Computed values

With PET-MAD-S 1.6 (machine-learned potential), we obtain for Ti8CN3 (C222) (+3% biaxial strain in the (001) plane) a volume of 13.2 Å³ per atom.

With PET-MAD-S 1.6 (machine-learned potential), we obtain for TiMoRu6 (#187) a volume of 14.0 Å³ per atom.

Calculations on BiIn3Se2Te4 (#8) with PBE+D3(BJ) yield a volume of 29.1 Å³ per atom.

With PBEsol, we obtain for MoIr9 (P-6m2) a volume of 14.2 Å³ per atom.

With PBE, we obtain for B2 TaW a volume of 17.0 Å³ per atom.

Calculations on Cu3Al (#123) (-4.5% axial strain in the [001] direction) with PBE yield a volume of 12.6 Å³ per atom.

Calculations on Sb3B5N8 (P3m1) with LDA yield a volume of 11.2 Å³ per atom.

Calculations on La2ScAlO6 (#148) (+1.6% isotropic strain within the (0001) plane) with SevenNet-l3i5+D3(BJ) (machine-learned potential) yield a volume of 12.3 Å³ per atom.

Calculations on Ta2ReRu (#225) with PET-OMat-S (machine-learned potential) yield a volume of 16.2 Å³ per atom.

With PBE, we obtain for In2GaAl3P6 (#8) a volume of 22.5 Å³ per atom.

Calculations on ordered NbW0.5Mo0.5S4 (#25) with PBE+D3(BJ) yield a volume of 18.0 Å³ per atom.

Calculations on ScAgCoF6 (#150) with PBE+U yield a volume of 14.1 Å³ per atom.

Calculations on FeCoPtNi (#47) (+1% isotropic strain within the (001) plane) with PET-OMat-S (machine-learned potential) yield a volume of 12.5 Å³ per atom.

Calculations on K2ClBr (P-1) with r2SCAN yield a volume of 33.5 Å³ per atom.

With MACE-MPA-0 (machine-learned potential), we obtain for KNaVF6 (#216) (-1% isotropic strain within the (001) plane) a volume of 16.6 Å³ per atom.

With PET-OMAD-S+D3(BJ) (machine-learned potential), we obtain for Ga3As2Bi (#119) a volume of 24.6 Å³ per atom.

Calculations on Hg2BiCl (#160) (at 1.5 GPa) with PBE+D4 yield a volume of 29.9 Å³ per atom.

Calculations on strontium hexaboride (SrB6) (#221) (-2.4% axial strain in the [110] direction) with r2SCAN yield a volume of 10.4 Å³ per atom.

Calculations on PtSi5C5Sn (#156) with MACE-MPA-0 (machine-learned potential) yield a volume of 12.6 Å³ per atom.

Calculations on PbSnSe2 (P4/mmm) with LDA yield a volume of 26.4 Å³ per atom.

With PBEsol, we obtain for LiSbZr2O6 (#12) a volume of 16.2 Å³ per atom.

Calculations on CdSbSe3 (C2/m) with optB88-vdW yield a volume of 28.8 Å³ per atom.

With PET-OMat-S (machine-learned potential), we obtain for Ag5AuSn2 (#38) a volume of 19.5 Å³ per atom.

With CHGNet 0.3.0 (machine-learned potential), we obtain for VNbO4 (#7) (-1.6% isotropic strain within the (001) plane) a volume of 11.5 Å³ per atom.